Computed values

Crystal  Case  Functional  Remark  Result
silicon dangling bond with two O back-bonds and one Si back-bond near the SiO2/Si(110) interface  1.4 Å into the amorphous SiO2 from interface 1, total charge 0, reaction: Si• + HCl → Si-Cl + H  HISS + transition-state theory with a kT/h prefactor  one path at one site in one model; not checked against measurements  log10 of the zero-point-corrected forward rate per second (at 125 °C) 4.5; log10 of the zero-point-corrected forward rate per second (at 400 °C) 8.2; log10 of the zero-point-corrected reverse rate per second (at 125 °C) 0.9; log10 of the zero-point-corrected reverse rate per second (at 400 °C) 6.1
C_3≡Si• defect near the interface of SiO2 on the polar faces of 4H-SiC  0.8 Å into the 4H-SiC from interface 1, the Si face, (0001), of 4H-SiC against SiO2, total charge 0, reaction: Si-H + HCl → Si-Cl + H2  HISS + transition-state theory with a kT/h prefactor  one path at one site in one model; not checked against measurements  log10 of the zero-point-corrected forward rate per second (at 125 °C) -8.0; log10 of the zero-point-corrected forward rate per second (at 400 °C) 0.8; log10 of the zero-point-corrected reverse rate per second (at 125 °C) -5.5; log10 of the zero-point-corrected reverse rate per second (at 400 °C) 2.3
SiO2/Si0.75Ge0.25(110) strained to Si  Si dangling bond (backed by three Si, a centre of the Pb family) near the interface, 0.7 Å into the Si0.75Ge0.25 from interface 2, total charge 0, reaction: Si• + H2 → Si-H + H  r²SCAN+rVV10 + transition-state theory with a kT/h prefactor  one path at one site in one model; the released atom ends up bonded, not free; the same calculation in HSE06 missed its lab check  log10 of the zero-point-corrected forward rate per second (at 125 °C) 2.0; log10 of the zero-point-corrected forward rate per second (at 400 °C) 6.7; log10 of the zero-point-corrected reverse rate per second (at 125 °C) 6.9; log10 of the zero-point-corrected reverse rate per second (at 400 °C) 9.6
silicon dangling bond with back bonds to two silicon atoms and one oxygen atom near the interface of HfO2/nitrided SiO2 on (001) silicon  0.4 Å into the Si from interface 1, the upper (001) face of Si against SiO2, total charge 0, reaction: Si• + H2 → Si-H + H  RPBE + transition-state theory with a kT/h prefactor  one path at one site in one model; the released atom ends up bonded, not free; the same calculation in HSE06 missed its lab check  log10 of the zero-point-corrected forward rate per second (at 125 °C) 2.7; log10 of the zero-point-corrected forward rate per second (at 400 °C) 7.1
V_N near the Si3N4/GaN interface on the polar faces of GaN  3.3 Å into the GaN from interface 2, the N face, (000-1), of GaN against Si3N4, total charge +2, reaction: H in the N vacancy → the vacancy + H on a nearby anion  r²SCAN + transition-state theory with a kT/h prefactor  one path at one site in one model; a higher saddle may be missing; more than one step, with one saddle converged; not checked against measurements  log10 of the zero-point-corrected forward rate per second (at 125 °C) -9.7; log10 of the zero-point-corrected forward rate per second (at 400 °C) -0.2; log10 of the zero-point-corrected reverse rate per second (at 125 °C) -14.9; log10 of the zero-point-corrected reverse rate per second (at 400 °C) -3.3
a Si dangling bond (backed by two Ge and one O) near the interface of HfO2/SiO2 on Si0.75Ge0.25(001) strained to Si  0.4 Å into the Si0.75Ge0.25 from interface 4, the lower (001) face of Si0.75Ge0.25 against SiO2, total charge -1, reaction: Si-H + H in a bond of the channel → bare Si + H2  HISS + transition-state theory with a kT/h prefactor  one path at one site in one model; the bonds that change differ from those named; the same calculation in HSE06 missed its lab check  log10 of the zero-point-corrected forward rate per second (at 125 °C) -8.1; log10 of the zero-point-corrected forward rate per second (at 400 °C) 0.7